DFT results

Calculations on O4 S1 Te1 Zn6 (No. 8) with DFT-PBE yield a hole eff. mass (directional harmonic avg.) of 2.117 m0 and a ΔE_mix vs. Cmc21 Zn3SO2 and Cmc21 Zn3TeO2 of 10.94 meV/atom.
With DFT-PBEsol, we obtain for Ni2TiSnO6 (R3) (remark: doubtful) a hole eff. mass (directional harmonic avg.) of 2.817 m0.
Calculations on a 2D form of O4 Sn3 Zn1 (No. 107) (thickness of 2 layers) with r2SCAN+D3(BJ)-ATM yield a hole eff. mass (directional harmonic avg.) of 0.989 m0.
With DFT-PBE, we obtain for Sb4 Se1 Te5 (No. 8) (remark: doubtful: the gap is so narrow that the bands may be inverted) a hole eff. mass (directional harmonic avg.) of 0.251 m0.
Calculations on Cl2 Cs1 Rb1 (No. 123) with DFT-PBEsol (remark: doubtful) yield a hole eff. mass (directional harmonic avg.) of 1.516 m0.
Calculations on Bi1 Ge4 Sb3 Te10 (No. 6) with revPBE (remark: doubtful: the gap is so narrow that the bands may be inverted) yield a hole eff. mass (directional harmonic avg.) of 0.240 m0.
With r2SCAN+rVV10, we obtain for a sheet of In3GaTe4 (Pm) (1 layer) a hole eff. mass (directional harmonic avg.) of 3.151 m0.
With vdW-DF-cx, we obtain for Br1 F1 Na2 (No. 123) a hole eff. mass (directional harmonic avg.) of 1.771 m0, a Voigt–Reuss–Hill shear modulus of 17.23 GPa, an E_Hill of 42.74 GPa, a ΔE_mix vs. Fm-3m NaF and Fm-3m NaBr of 208.1 meV/atom, a νH of 0.240 and a longitudinal acoustic velocity (polycrystalline average) of 4.240 km s⁻¹.
With DFT-PBE, we obtain for Al1 In1 N3 Y1 (No. 44) a hole eff. mass (directional harmonic avg.) of 0.425 m0.
With PBE+U, we obtain for CdZn3S2O2 (Amm2) a hole eff. mass (directional harmonic avg.) of 0.482 m0.
Calculations on ScGaIn2O6 (R3) with DFT-PBE (remark: doubtful) yield a hole eff. mass (directional harmonic avg.) of 1.970 m0.
With DFT-PBE, we obtain for Al1 In1 N3 Sc1 (No. 11) a hole eff. mass (directional harmonic avg.) of 0.665 m0.
Calculations on beta-Li2SO4 (P21/c) with DFT (r2SCAN) (remark: doubtful) yield a hole eff. mass (directional harmonic avg.) of 6.556 m0.
With DFT (LDA), we obtain for NaBiAsBr (R3m) a hole eff. mass (directional harmonic avg.) of 0.410 m0.
With DFT (LDA), we obtain for In4 S1 Se3 (No. 12) a hole eff. mass (directional harmonic avg.) of 0.118 m0.
Calculations on a sheet of 2H-WSSe (P63mc) (1 layer) with DFT (LDA) yield a hole eff. mass (directional harmonic avg.) of 0.467 m0.
With DFT (r2SCAN), we obtain for a sheet of CuI (P3m1) (2 layers) a hole eff. mass (directional harmonic avg.) of 0.581 m0.
Calculations on a 2D form of orthorhombic GeSe (thickness of 2 layers) with SCAN (remark: doubtful) yield a hole eff. mass (directional harmonic avg.) of 0.211 m0.
Calculations on Na2TaNbO6 (R3) with DFT (LDA) (remark: doubtful) yield a hole eff. mass (directional harmonic avg.) of 2.529 m0.
Calculations on Li1 Nb1 S3 (No. 148) with DFT (LDA) yield a hole eff. mass (directional harmonic avg.) of 0.803 m0.
With DFT-PBE, we obtain for Cl4 H8 Li3 Na1 O4 (No. 12) (remark: doubtful) a hole eff. mass (directional harmonic avg.) of 1.731 m0.
With optB88-vdW, we obtain for a sheet of WMoSe4 (Pmmn) (2 layers) a hole eff. mass (directional harmonic avg.) of 1.270 m0.
With vdW-DF-cx, we obtain for Li1 O3 Sb1 (No. 148) (remark: doubtful) a hole eff. mass (directional harmonic avg.) of 3.123 m0.
With DFT-PBEsol, we obtain for Ga3 In1 Te8 Zn2 (No. 5) a hole eff. mass (directional harmonic avg.) of 0.188 m0 and a ΔE_mix vs. I-4 ZnIn2Te4 and I-4 ZnGa2Te4 of 2.593 meV/atom.
Calculations on Hf1 S4 Ti1 (No. 18) with DFT-PBE yield a hole eff. mass (directional harmonic avg.) of 0.240 m0, a Voigt–Reuss–Hill shear modulus of 40.78 GPa, an E_Hill of 99.65 GPa and a maximum zone-centre phonon frequency ω_max of the modelled cell of 382.8 1/cm.
Calculations on Al5GaP2As4 (Cm) with DFT-PBEsol yield a hole eff. mass (directional harmonic avg.) of 0.246 m0 and a ΔE_mix vs. Imm2 Ga3PAs2 and Imm2 Al3PAs2 of 3.795 meV/atom.
Calculations on B2 N1 P1 (No. 156) with DFT-PBE yield a hole eff. mass (directional harmonic avg.) of 0.324 m0, a Voigt–Reuss–Hill shear modulus of 185.2 GPa, an E_Hill of 431.2 GPa, a C11 of 444.0 GPa and a C12 of 94.31 GPa.
Calculations on Sb1 Sc1 Se2 Te1 (No. 160) with DFT (r2SCAN) yield a hole eff. mass (directional harmonic avg.) of 0.471 m0.
Calculations on a 2D form of 3R-MoS2 (No. 160) (thickness of 2 layers) with DFT (LDA) yield a hole eff. mass (directional harmonic avg.) of 0.914 m0.
With PW91, we obtain for Na4H3F (Pm-3m) a hole eff. mass (directional harmonic avg.) of 1.508 m0, a Voigt–Reuss–Hill shear modulus of 21.52 GPa, an E_Hill of 51.56 GPa, a maximum zone-centre phonon frequency ω_max of the modelled cell of 839.4 1/cm, a ΔE_mix vs. Fm-3m NaF and Fm-3m NaH of 5.335 meV/atom and a νH of 0.198.
Calculations on S1 Se1 Sn1 (No. 11) with PBE+D3(BJ) yield a hole eff. mass (directional harmonic avg.) of 0.494 m0.
With PBE+D3, we obtain for MgCdZn2O4 (Amm2) a hole eff. mass (directional harmonic avg.) of 0.521 m0 and a ΔE_mix vs. Cmmm MgZnO2 and Cmmm CdZnO2 of 19.65 meV/atom.